Computed values

Crystal & Space group & Theory & Result & experiment \\
\hline
GeTeTh & Imm2 & DFT-r2SCAN & cell volume per atom 27.5 A^3/atom & - \\
antimony orthophosphate (SbPO$_4$) & P2$_1$/m & r2SCAN+rVV10 & ρ$_{calc}$ 4.46 g cm⁻³; formation energy ΔE$_{cp}$ relative to the most competing phases -73 meV per atom; cohesive energy per atom 5.02 eV per atom & density 4.45 g/cm³ (X-ray density) \\
CuNiVO$_4$ (copper nickel vanadium oxide) & P4$_1$22 & r2SCAN+U & ρ$_{calc}$ 5.51 g cm⁻³; formation energy ΔE$_{cp}$ relative to the most competing phases 65 meV per atom; N(E$_F$) 0.04 per eV per atom & - \\
Cu$_5$V$_{12}$O$_{30}$ (copper vanadium oxide) & C2/m & DFT-r2SCAN & cell volume per atom 11.3 A^3/atom & - \\